DFT results

## amorphous-phase InGaZnO4, O atom (bonded to 3 In; 2.67 Å from the defect) at an O vacancy (charge 0; the missing O was bonded to 2 In and 2 Zn; nearest metals In at 1.7 Å, Zn at 1.8 Å, In at 2.4 Å, Ga at 3.0 Å and Zn at 3.5 Å)
r²SCAN results
remark: such values missed their lab check; a learned potential made the glass; includes a lasting rearrangement of the glass
¹⁷O quadrupole coupling constant (C_Q): 3.80 MHz
quadrupolar asymmetry parameter η_Q: 0.68

## amorphous In-Ga-Zn oxide (In:Ga:Zn = 1:3:2), O atom (bonded to 1 In, 1 Ga and 1 Zn; 2.28 Å from the defect) at an O vacancy (charge +2; the missing O was bonded to 3 Ga; nearest metals Ga at 1.9 Å, Ga at 1.9 Å, Ga at 2.4 Å, Zn at 2.7 Å and Zn at 3.1 Å)
r²SCAN results
remark: such values missed their lab check; a learned potential made the glass; the sign means little, as η is near 1
¹⁷O quadrupole coupling constant (C_Q): 5.48 MHz
quadrupolar asymmetry parameter η_Q: 0.91

## amorphous 4:2:3 indium-gallium-zinc oxide, O atom (bonded to 4 In; 3.93 Å from the defect) at interstitial H (charge -1; as H on metal; nearest metals Zn at 1.7 Å, Zn at 1.8 Å, In at 2.4 Å, In at 3.2 Å and Ga at 3.2 Å)
HSE06 on r²SCAN geometries results
remark: such values missed their lab check; a learned potential made the glass; usually not the lowest form at this charge; includes a lasting rearrangement of the glass
¹⁷O quadrupole coupling constant (C_Q): 1.97 MHz

## amorphous 3:1:2 indium-gallium-zinc oxide, O atom (bonded to 2 In and 2 Zn at 1.95 to 2.20 Å), no defects, quench #3
r²SCAN with semicore states results
remark: such values missed their lab check; a learned potential made the glass
¹⁷O quadrupole coupling constant (C_Q): -1.21 MHz

## amorphous In-Ga-Zn oxide (In:Ga:Zn = 3:1:1), O atom (bonded to 3 In and 1 Ga; 3.33 Å from the defect) at an O vacancy holding one H (charge -1; as H on metal; the missing O was bonded to 2 In and 2 Zn; nearest metals Ga at 1.6 Å, In at 1.6 Å, Zn at 2.1 Å, Ga at 3.2 Å and Zn at 3.4 Å)
HSE06 on r²SCAN geometries results
remark: such values missed their lab check; a learned potential made the glass; it may ionize in a larger cell; metals trap two of the electrons, and in HSE06 such forms are almost never as stable as charge +1
¹⁷O quadrupole coupling constant (C_Q): -2.85 MHz

## amorphous In-Ga oxide (In:Ga = 1:1), O atom (bonded to 2 In and 1 Ga; 2.90 Å from the defect) at an O vacancy (charge 0; the missing O was bonded to 3 Ga; nearest metals Ga at 1.5 Å, Ga at 1.7 Å, Ga at 2.5 Å, In at 3.0 Å and Ga at 3.3 Å)
HSE06 on r²SCAN geometries results
remark: such values missed their lab check; a learned potential made the glass
¹⁷O quadrupole coupling constant (C_Q): 5.76 MHz

## amorphous 2:3:1 indium-gallium-zinc oxide, O atom (bonded to 2 In and 1 Ga; 3.12 Å from the defect) at an O vacancy holding one H (charge -1; as H on metal; the missing O was bonded to 1 In and 2 Ga; nearest metals Ga at 1.8 Å, Ga at 1.8 Å, In at 2.1 Å, Ga at 3.6 Å and Ga at 3.6 Å)
HSE06 on r²SCAN geometries results
remark: such values missed their lab check; a learned potential made the glass; it may ionize in a larger cell; metals trap two of the electrons, and in HSE06 such forms are almost never as stable as charge +1
¹⁷O quadrupole coupling constant (C_Q): 5.85 MHz

## amorphous In-Ga-Zn oxide (In:Ga:Zn = 1:2:1), O atom (bonded to 1 In and 2 Ga at 1.85 to 2.14 Å), defect-free, quenched sample 4
r²SCAN with semicore states results
remark: such values missed their lab check; a learned potential made the glass
¹⁷O quadrupole coupling constant (C_Q): 4.85 MHz

## amorphous In-Ga mixed oxide with a molar In-to-Ga ratio of 3:1, O atom (bonded to 3 In and 1 Ga; 3.94 Å from the defect) at an O vacancy holding two H (charge +2; as one H on metal and a hydroxyl; the missing O was bonded to 1 In and 2 Ga; nearest metals In at 1.8 Å, Ga at 1.8 Å, Ga at 2.7 Å, Ga at 2.9 Å and Ga at 3.5 Å)
LAK on r²SCAN geometries results
remark: such values missed their lab check; a learned potential made the glass
¹⁷O quadrupole coupling constant (C_Q): -2.31 MHz

## amorphous In-Ga-Zn oxide (In:Ga:Zn = 5:1:3), O atom (bonded to 1 In, 1 Ga and 2 Zn at 1.93 to 2.11 Å), defect-free, quenched sample 3
r²SCAN with semicore states results
remark: such values missed their lab check; a learned potential made the glass
¹⁷O quadrupole coupling constant (C_Q): 3.22 MHz

## amorphous 2:2:1 indium-gallium-zinc oxide, O atom (bonded to 3 In and 1 Ga at 1.88 to 2.40 Å), no defects, quench #3
r²SCAN with semicore states results
remark: such values missed their lab check; a learned potential made the glass
¹⁷O quadrupole coupling constant (C_Q): 2.66 MHz

## amorphous Ga2O3, O atom (bonded to 3 Ga at 1.84 to 1.89 Å), defect-free, quenched sample 3
r²SCAN results
remark: such values missed their lab check; a learned potential made the glass
¹⁷O quadrupole coupling constant (C_Q): 4.84 MHz
quadrupolar asymmetry parameter η_Q: 0.19

## amorphous In-Ga oxide (In:Ga = 1:5), O atom (bonded to 3 Ga; 2.23 Å from the defect) at an O vacancy holding one H (charge +1; as H on metal; the missing O was bonded to 3 Ga; nearest metals Ga at 2.0 Å, Ga at 2.2 Å, Ga at 2.7 Å, Ga at 3.0 Å and Ga at 3.3 Å)
r²SCAN results
remark: such values missed their lab check; a learned potential made the glass; includes a lasting rearrangement of the glass
¹⁷O quadrupole coupling constant (C_Q): 5.73 MHz
quadrupolar asymmetry parameter η_Q: 0.66

## amorphous Ga-Zn mixed oxide with a molar Ga-to-Zn ratio of 1:1, O atom (bonded to 1 Ga and 2 Zn; 2.64 Å from the defect) at an O vacancy (charge 0; the missing O was bonded to 2 Ga and 1 Zn; nearest metals Ga at 1.4 Å, Zn at 1.8 Å, Ga at 2.1 Å, Ga at 3.3 Å and Zn at 3.3 Å)
LAK on r²SCAN geometries results
remark: such values missed their lab check; a learned potential made the glass
¹⁷O quadrupole coupling constant (C_Q): 4.30 MHz

## amorphous In-Ga-Zn oxide (In:Ga:Zn = 3:2:1), O atom (bonded to 1 In and 2 Ga at 1.88 to 2.11 Å), defect-free, quenched sample 2
LAK on r²SCAN geometries results
remark: such values missed their lab check; a learned potential made the glass
¹⁷O quadrupole coupling constant (C_Q): 4.04 MHz

## amorphous In-Zn oxide (In:Zn = 1:3), O atom (bonded to 2 In and 2 Zn; 3.28 Å from the defect) at an O vacancy (charge 0; the missing O was bonded to 1 In and 3 Zn; nearest metals Zn at 1.6 Å, Zn at 1.8 Å, In at 1.9 Å, Zn at 3.1 Å and Zn at 3.2 Å)
r²SCAN results
remark: such values missed their lab check; a learned potential made the glass; it may ionize in a larger cell
¹⁷O quadrupole coupling constant (C_Q): 2.77 MHz
quadrupolar asymmetry parameter η_Q: 0.84

## amorphous 2:1:2 indium-gallium-zinc oxide, O atom (bonded to 3 In at 2.03 to 2.36 Å), no defects, quench #4
r²SCAN results
remark: such values missed their lab check; a learned potential made the glass
¹⁷O quadrupole coupling constant (C_Q): 5.00 MHz
quadrupolar asymmetry parameter η_Q: 0.49